1. Ca2RuRhSi2 (P-4m2): r²SCAN imaginary dielectric function ε$_{2}$ (interband only) at 0.5 eV 3.2, imaginary dielectric function ε$_{2}$ (interband only) at 0.75 eV 4.2, imaginary dielectric function ε$_{2}$ (interband only) at 1 eV 30, imaginary dielectric function ε$_{2}$ (interband only) at 1.25 eV 29, imaginary dielectric function ε$_{2}$ (interband only) at 1.5 eV 19, imaginary dielectric function ε$_{2}$ (interband only) at 2 eV 14